Computed values

With LAK on r2SCAN geometries, we obtain for an O atom (bonded to 1 In and 2 Zn; 2.98 Å from the defect) at interstitial H (charge +1; as a hydroxyl; nearest metals Zn at 2.4 Å, Zn at 2.5 Å, In at 2.5 Å, Zn at 2.5 Å and Ga at 2.6 Å) in amorphous In-Ga-Zn-O (In:Ga:Zn = 5:1:6) (remark: such values missed their lab check; a learned potential made the glass; the sign means little, as η is near 1) a ¹⁷O quadrupolar coupling constant C_Q of -1.96 MHz.
Calculations on the removal of one surface atom as Ag(g) on clean (100) surface of silver (cell area 1.33 nm²) with rev-vdW-DF2//r2SCAN+rVV10 (remark: not checked against measurements; an upper bound) yield a minimum removal energy over the sites sampled, any ligands coming from the surface of 3.23 eV.
With r2SCAN+rVV10, we obtain for ZrO2, polar orthorhombic phase (Pca21) (ε_biax = -2%, (001) film, monodomain, axes: 1 long, 3 along P (P = 0 in fluorite)) (remark: not checked against measurements) a piezoelectric modulus d33,f of a laterally clamped film along the surface normal of -2.43 pm/V.
Calculations on amorphous Si3N4 with one added Co atom (charge state +2, EF at midgap, averaged over the lowest-energy site of each cell) with r²SCAN (remark: not checked against measurements; a learned potential made the glass; the guest binds to a flaw of the glass in some cells) yield an insertion energy relative to bulk Co of 2.46 eV and an E_sol (ref. free Co atom) of -2.16 eV.
With HSE, we obtain for Ca at the Ga position in β-Ga2O3 (Ga_oct site, defect charge -1) a smallest eigenvalue of the on-site force-constant matrix of Ca of 10.7 eV/Å², a middle eigenvalue of the on-site force-constant matrix of Ca of 16.0 eV/Å² and a maximum principal value of the onsite force-constant tensor Φii of the calcium atom of 17.6 eV/Å².
Calculations on Al(CH3CH(CH2)CH3)Cl2(ads) on RhAl(110) terminated by a mixed Al/Rh layer with optB88-vdW//rev-vdW-DF2 (remark: the same calculation in rev-vdW-DF2 missed its lab check) yield an adsorption energy, with more negative values meaning stronger binding of -2.09 eV and a formation energy relative to Al(s), CH4(g), HCl(g) and H2(g) of -1.96 eV.
Calculations on gaseous ScHEt2 (name: diethylhydridoscandium) with PBE0-D3(BJ)//ωB97X-D3(BJ) (remark: not checked against measurements) yield a VIE of 8.11 eV, a first adiabatic ionization energy of 7.43 eV, an adiabatic electron affinity (anion optimises to a rearranged structure) of 0.48 eV and an anion vertical detachment energy (after anion rearrangement) of 0.82 eV.
With ωB97M-V//ωB97X-D3(BJ), we obtain for gas-phase ligand exchange between RhCl(CO)2 and AlH3 to form RhH(CO)2 and AlH2Cl (remark: not checked against measurements) a TS enthalpy at 298 K relative to separated reactants (singlet pathway, step 2 of 2) of -206.5 kJ/mol.